Computed values

Ag1 Au4 Cu5 in P4/mmm was studied in r2SCAN, where its formation energy equals -0.02 eV per atom.
Fe1 Mn1 O4 in P2/c was studied in r²SCAN+U, where its formation energy equals -1.50 eV per atom.
Within r²SCAN+U, Ni1 O24 P6 Sb3 in R3 is found to have a formation energy of -2.07 eV per atom.
K1 O12 P3 Pd2 in R-3 was studied in r2SCAN, where its formation energy equals -1.71 eV per atom.